Simulation summary

Calculations on an H atom (of a hydroxyl; nearest O at 1.001 and 1.61 Å; its O has Ga at 1.90 Å (which has 4 O), Ga at 2.01 Å (5 O)) at interstitial H (charge -1; as a hydroxyl; nearest metals Ga at 2.3 Å, Ga at 2.4 Å, Ga at 2.6 Å, Zn at 2.7 Å and Ga at 3.1 Å) in amorphous Ga-Zn oxide (Ga:Zn = 5:1) with HSE06 on r²SCAN geometries (remark: such values missed their lab check, which had only other elements; a learned potential made the glass; metals trap two of the electrons) yield a quadrupole coupling C_Q of ²H of 0.186 MHz and a field-gradient asymmetry η of 0.10.
Calculations on C_{N}–C_{N} in cubic BN (charge -1, spin 1/2, about C2v symmetry, nucleus: B with 4 N at 1.56 to 1.57 Å, 3.97 Å from the atom with the most spin, mean of 2 alike) with HSE06 hybrid DFT yield a quadrupole coupling eQVzz/h of ¹¹B of -0.09 MHz, a net spin on the atom (in its Voronoi cell) of 0.006 electrons, a net s spin on the atom (in its PAW sphere) of 0.001 electrons and a net p spin on the atom (in its PAW sphere) of 0.004 electrons.
With r²SCAN+rVV10, we obtain for the band of the Sn-O stretch of OH bonded to Sn (one mode per cell) at the reacting site after the step O-SnMe3* + H2O → O-SnMe2(OH)* + CH4 (earlier: SnMe4 binds at O-H and loses Me as CH4) on amorphous InGaZnO4 surface with 6.9 OH groups per nm² (cell area 1.2 nm²) (remark: such values missed their lab check in r2SCAN+rVV10; one small patch, and a learned potential made the glass; the product may have lower forms) a harmonic wavenumber of 586 cm-1 and a harmonic wavenumber with D in place of H of 594 cm-1.
With HISS, we obtain for V_{Ga}–F_{i} in wurtzite GaN (spin magnetic moments of 0 and 1 μB in charge states -2 and -3, respectively) (remark: one charge is never the lowest (negative U); this method missed its lab check) a transition level above valence band (-2/-3) of 3.28 eV and a transition level below conduction band (-2/-3) of 0.78 eV.
Calculations on a surface O atom (bonded to Si, and to Si of the adsorbate; 0.8 Å below the adsorbate-free surface's top heavy atom) beside reacted SiCl4 (split into Cl3Si (on O) and CH3Cl (with CH3 from the slab, with no bond to the surface)) on α-cristobalite SiO2(101) with 4.9 OCH3 per nm² (coverage 0.61 per nm²) with r²SCAN ΔSCF on r²SCAN+rVV10 geometries (remark: its lab check passed, but had no case like this; other products may be lower) yield a core-level O 1s binding energy (from the vacuum level of the adsorbate-free surface, calibrated to one measured line) of 537.43 eV, a core-level O 1s binding-energy shift (relative to the substrate's own line) of 0.58 eV, an initial-state part of the O 1s shift (relative to the substrate's own line) of 0.57 eV and a final-state (screening) part of the O 1s shift (relative to the substrate's own line) of 0.01 eV.
With DLPNO-CCSD(T)/CBS//B3LYP-D4 plus ωB97M-V/SMD solvation, we obtain for acidic In–P hydrolysis (cluster: In(OH)2(H2O)-PH2, model for: InP, etchant: aq. H3O⁺) (explicit solvation by 2 extra waters, 1 molar etchant, hydrolytic mechanism) (remark: this method missed its lab check; the metal has fewer neighbors than in many solids, so may react far more easily than its film; the metal may hold too few waters; ωB97M-V's barriers on metals are below measured ones) a Gibbs energy barrier at 25 °C (largest rise from the reactants or any minimum reached first) of 89.3 kJ/mol and a log10 of the Eyring rate per bond in s⁻¹ (25 °C, 1 mol/L of etchant) of -2.9.
Calculations on Hf_{Al}–Zn_{Al} in α-Al2O3 (space group R-3c) (charge -1, spin 1/2, about C1 symmetry, nucleus: Al with 6 O at 1.85 to 2.00 Å, 3.52 Å from the atom with the most spin) with r²SCAN on HSE06 geometries (remark: the isotropic part lacks core polarization) yield an isotropic ²⁷Al hyperfine coupling a of 23.1 MHz and an axial ²⁷Al hyperfine coupling b (A∥ = a + 2b) of 1.36 MHz.
Calculations on aqueous-phase scission of the silicon–germanium bond in SiH2(GeH3)-GeH3 (a molecular model for SiGe) by HF (plus 4 explicit H2O, etchant conc. 1 M, proceeding associatively) with PBE0-D3(BJ)/SMD//B3LYP-D4 (remark: this method missed its lab check) yield a Gibbs energy of the reactant complex relative to the separated reactants (25 °C) of 25.9 kJ/mol, a Gibbs energy of the first transition state relative to the separated reactants (Si-F forms and 2 H transfers, 25 °C) of 73.0 kJ/mol, a Gibbs energy of the first intermediate relative to the separated reactants (adduct, 25 °C) of 69.2 kJ/mol and a Gibbs energy of the product complex relative to the separated reactants (25 °C) of -15.0 kJ/mol.
Calculations on an In atom (bonded to 5 O; 3.12 Å from the defect) at interstitial H (charge -1; as a hydroxyl; nearest metals Ga at 2.6 Å, Ga at 2.7 Å, Ga at 2.8 Å, Ga at 2.9 Å and Ga at 3.0 Å) in amorphous In-Ga-O with In:Ga = 1:5 with HSE06 on r²SCAN geometries (remark: such values missed their lab check, which had only other elements; a learned potential made the glass; metals trap two of the electrons, and in HSE06 such forms are almost never as stable as charge +1; includes a lasting rearrangement of the glass) yield a quadrupole coupling C_Q of ¹¹⁵In of -160 MHz.
With HSE06 hybrid DFT, we obtain for an N vacancy with added F near the interface of Si3N4 on the polar faces of GaN (6.0 Å into the GaN from interface 2, the N face, (000-1), of GaN against Si3N4) (remark: one site in one model; shallow levels aren't counted) a stable charge with the Fermi level at the VBM of GaN of 2 e and a stable charge with the Fermi level at the CBM of GaN of 0.00 e.
With LAK on r²SCAN geometries, we obtain for an O atom (bonded to 4 In; 3.03 Å from the defect) at an O vacancy (charge +2; the missing O was bonded to 2 In and 2 Zn; nearest metals Zn at 1.8 Å, Zn at 2.0 Å, In at 2.4 Å, In at 2.4 Å and Ga at 3.1 Å) in amorphous In-Ga-Zn-O (In:Ga:Zn = 5:1:3) (remark: such values missed their lab check; a learned potential made the glass; includes a lasting rearrangement of the glass; the sign means little, as η is near 1) a quadrupole coupling C_Q of ¹⁷O of 2.57 MHz.
Calculations on Mo on Ga's site in β-Ga2O3 (space group C2/m) (on the Ga site with 6 O neighbours at a mean 2.00 Å, net spin 1 μB at charge +2 and 2 μB at charge +1) with r2SCAN meta-GGA yield a mass-weighted displacement ΔQ between the charge states (+2/+1) of 1.69 amu^½ Å and a largest displacement of an atom between the charge states (+2/+1) of 0.11 Å.
Calculations on an O atom (bonded to 3 In; 2.93 Å from the defect) at two interstitial H from a split H2 (charge 0; as one H on metal and a hydroxyl; the metals nearest to either H are Zn at 1.6 Å, Zn at 1.7 Å, In at 2.6 Å, Zn at 2.6 Å and In at 2.6 Å) in amorphous In-Zn-O with In:Zn = 2:1 with r2SCAN meta-GGA (remark: such values missed their lab check; a learned potential made the glass) yield a quadrupole coupling C_Q of ¹⁷O of -3.06 MHz and a field-gradient asymmetry η of 0.65.
With r²SCAN on HSE06 geometries, we obtain for Sc on Hf's site next to Zr on Hf's site in monoclinic HfO2 (space group P21/c) (charge 0, spin 1/2, about C1 symmetry, nucleus: O with 2 Hf at 2.02 to 2.11 Å and 1 Sc at 2.06 Å, 2.77 Å from the atom with the most spin) (remark: in a test radical the isotropic part was over 25% off the all-electron value) an isotropic ¹⁷O hyperfine coupling a of -9.92 MHz and an axial ¹⁷O hyperfine coupling b (A∥ = a + 2b) of -9.28 MHz.
With LAK on r²SCAN geometries, we obtain for an O atom (bonded to 1 In and 3 Zn; 3.11 Å from the defect) at interstitial H (charge -1; as a hydroxyl; nearest metals Zn at 2.2 Å, Zn at 2.4 Å, In at 2.5 Å, Zn at 2.7 Å and In at 2.7 Å) in amorphous In-Ga-Zn-O (In:Ga:Zn = 5:1:6) (remark: such values missed their lab check; a learned potential made the glass; it may ionize in a larger cell; metals trap two of the electrons, and in HSE06 such forms are almost never as stable as charge +1; the sign means little, as η is near 1) a quadrupole coupling C_Q of ¹⁷O of -3.21 MHz.
With LAK on r²SCAN geometries, we obtain for an O atom (bonded to 1 Ga and 2 Zn; 3.67 Å from the defect) at an O vacancy (charge +2; the missing O was bonded to 4 Zn; nearest metals Zn at 1.8 Å, Zn at 2.1 Å, Zn at 2.4 Å, Zn at 2.5 Å and Ga at 3.0 Å) in amorphous Ga-Zn-O with Ga:Zn = 1:1 (remark: such values missed their lab check; a learned potential made the glass) a quadrupole coupling C_Q of ¹⁷O of 3.46 MHz.
With r²SCAN on PBEsol geometries, we obtain for randomly placed Si vacancies in Co2Si (space group Pnma) (6.2 per 100 lattice sites, or 19% of the Si sites, begun with parallel moments) (remark: any ferromagnetism of this host is weak, and may not be real; not fully relaxed; this functional tends to overestimate metals' moments) a mean size of an atom's magnetic moment of 0.79 μB and a largest size of an atom's magnetic moment of 1.93 μB.
Calculations on N2O adsorbed on Rh(111) precovered with 1.9 acac per nm² (1.57 nm² cell, acac: acetylacetonate) with optB88-vdW//rev-vdW-DF2 (remark: the same calculation in rev-vdW-DF2 missed its lab check on clean surfaces) yield an adsorption energy (negative if bound) of -0.73 eV.
With B3LYP-D4/C-PCM, we obtain for the second intermediate in the aqueous cleavage of the Si-Si bond of SiF3-Si(SiH3)(GeH3)2 (a cluster model of SiGe) by HF2⁻ (3 further explicit waters, etchant at 1 mol/L, associative path; at this point: adduct) a Si-Si distance (bond to the leaving group) of 2.411 Å.
Calculations on the gas-phase transfer of the allyl ligand from CpNi(allyl) to SiCl4, yielding CpNiCl and SiCl3CH2CHCH2 with ωB97M-V//ωB97X-D3(BJ) yield a Eckart tunneling factor at the highest transition state (100 °C, triplet path) of 1, a Eckart tunneling factor at the highest transition state (200 °C, triplet path) of 1, a Eckart tunneling factor at the highest transition state (300 °C, triplet path) of 1 and a Eckart tunneling factor at the highest transition state (400 °C, triplet path) of 1.
Calculations on the reaction P=O + H2 → P(H)-OH of one molecule with one P=O bond in borophosphosilicate glass with three B and two P to 14 Si (modelled as Si28B6P4O75) (at one 1.45 Å bond picked as typical, with the attacked P bonded to O at 1.45, O at 1.56, O at 1.56 and O at 1.58 Å, and the double bond's O to 1 P) with r²SCAN+rVV10 (remark: not checked against measurements; the glass is a bond-switching model) yield an energy of the molecule beside the bond before it reacts (relative to the free gas and the empty glass) of 0.27 eV.
Calculations on a single Ni adatom on 1.5% biaxially tensile-strained W(110) with RPBE (remark: the same calculation in r2SCAN+rVV10 missed its lab check on metal adatoms) yield an adsorption energy from the free atom (negative if bound) of -4.369 eV.
With BEEF-vdW + harmonic transition-state theory on rescaled rev-vdW-DF2 geometries and vibrations, we obtain for outward hopping of O atoms at the stepped (10-15) facet of Ru (5 O* per cell, areal density 4.9 nm⁻², weakest-binding O emerging from its minimum-energy site ≤ 2.15 Å deep to its minimum-energy surface site, other O* staying adsorbed) (remark: not checked against measurements) a log10 of the rate constant in s⁻¹ (200 °C) of 12.4, a log10 of the rate constant in s⁻¹ (300 °C) of 12.5 and a log10 of the rate constant in s⁻¹ (400 °C) of 12.5.
Calculations on La_{Zr}–Y_{Zr} in zircon (ZrSiO4) (charge 0, spin 1, about C1 symmetry, nucleus: Zr with 8 O at 2.05 to 2.30 Å, 2.12 Å from the atom with the most spin) with HSE06 hybrid DFT (remark: the defect's images may have set the spin's place) yield a quadrupole coupling eQVzz/h of ⁹¹Zr of -22.9 MHz, a field-gradient asymmetry η of 0.70, a net spin on the atom (in its Voronoi cell) of -0.013 electrons, a net s spin on the atom (in its PAW sphere) of -0.002 electrons, a net p spin on the atom (in its PAW sphere) of -0.001 electrons and a net d spin on the atom (in its PAW sphere) of -0.010 electrons.